crystal, space group, system, theory, atomic volume [Å³ per atom]
Cu3AgCl4, I-42m, +1.6% biaxial strain in the (001) plane, GFN1-xTB (tight binding), 22.3
BaO4Br2, "Ccce, orthorhombic", -, BLYP+D3(BJ), 19.1